{"formula": "beta-Ga₂O₃", "sg": "C2/m", "case": "substitutional iridium impurity at the gallium site, charge +1, spin 1/2, on the Ga site with 6 O at a mean 2.00 Å, about Cs symmetry, nucleus: Ir with 6 O at 1.95 to 2.04 Å, part of the defect and with the most spin", "xc": "r2SCAN on HSE06 geometries", "remark": "transition-metal guests' couplings missed their lab check; the orbital term is left out, and may be large; the isotropic part lacks core polarization; in a test radical the isotropic part was over 25% off the all-electron value", "anisotropic ¹⁹³Ir hyperfine constant b (A∥ = a + 2b) [MHz]": -17.9}
{"formula": "wurtzite ZnO", "sg": "P63mc", "case": "Ir on Zn's site, charge +2, spin 1/2, about Cs symmetry, nucleus: Ir with 5 O at 1.92 to 2.07 Å, part of the defect and with the most spin", "xc": "r2SCAN on HSE06 geometries", "remark": "transition-metal guests' couplings missed their lab check; sensitive to the k-mesh; rough, as it's sensitive to the k-mesh; the orbital term is left out, and may be large; the isotropic part lacks core polarization; in a test radical the isotropic part was over 25% off the all-electron value", "anisotropic ¹⁹³Ir hyperfine constant b (A∥ = a + 2b) [MHz]": -19.1}
{"formula": "monoclinic ZrO2", "sg": "P21/c", "case": "Ir on Zr's site, charge +3, spin 2, about C1 symmetry, nucleus: Ir with 6 O at 1.86 to 2.00 Å, part of the defect and with the most spin", "xc": "HSE06", "remark": "transition-metal guests' couplings missed their lab check; the orbital term is left out, and may be large; the isotropic part lacks core polarization; in a test radical the isotropic part was over 25% off the all-electron value", "anisotropic ¹⁹³Ir hyperfine constant b (A∥ = a + 2b) [MHz]": 0.62}